{"formula": "Cs2PbZn2Se3S", "sg": "Cm", "xc": "DFT-PBEsol", "bulk modulus K [GPa]": 27}
{"formula": "RbAgBr2", "sg": "P4/nmm", "xc": "PBEsol+D3(BJ)", "remark": "without LO-TO splitting", "maximum zone-center phonon frequency (no LO-TO splitting) [cm-1]": 188}